With PBEsol, we obtain for ordered Hg<sub>0.5</sub>Zn<sub>0.5</sub>Se (P3m1, no. 156) a formation energy of -0.4 eV per atom.
With LDA, we obtain for LiNaSb<sub>2</sub>Se<sub>4</sub> (Cm, no. 8) (remark: doubtful: it includes the strain energy of another functional's geometry) a formation energy of -0.6 eV per atom.
With PW91, we obtain for NiLa<sub>2</sub>S<sub>4</sub> (I4/mmm, no. 139) (remark: doubtful: it includes the strain energy of another functional's geometry) a formation energy of -1.5 eV per atom.
When PdSi (Pnma) is measured, the formation enthalpy is -54 kJ/mol. With r2SCAN, we obtain for MnP-type PdSi (Pnma) (remark: doubtful: it includes the strain energy of another functional's geometry) a formation energy of -0.5 eV per atom.
With PBEsol, we obtain for In<sub>2</sub>Zn<sub>2</sub>Se<sub>3</sub>S (P4/mmm, no. 123) a formation energy of -0.4 eV per atom.
With r2SCAN, we obtain for Nb4AsN3 (C2) a formation energy of -0.8 eV per atom.
Calculations on Ga<sub>5</sub>Mo<sub>2</sub> (P4/mbm, no. 127) with LDA (remark: doubtful: it includes the strain energy of another functional's geometry) yield a formation energy of -0.1 eV per atom.
Experiment gives AlCo (B2, Pm-3m) a formation enthalpy of -108.4 kJ/mol. Calculations on AlCo (C2/m, no. 12) with PET-OMat-S (machine-learned potential) yield a formation energy of -0.4 eV per atom.